First-principles data

TPSS gives MgZnSi2N4 (Pc) (+2.4% uniaxial strain along [010]) a hole effective mass (harmonic mean over directions) of 1.134 mₑ.
optB88-vdW gives SrFe2HfO6 (R3, rhombohedral) ((0001)-plane biaxial strain: +2%) (remark: doubtful) a hole effective mass (harmonic mean over directions) of 3.086 mₑ.